crystal & case & theory & largest Cl-Sb-S angle [degrees] \\
\hline
gaseous SbCl3(SMe2) & name: trichloro(dimethyl sulfide)antimony & ωB97X-D3(BJ) & 170 \\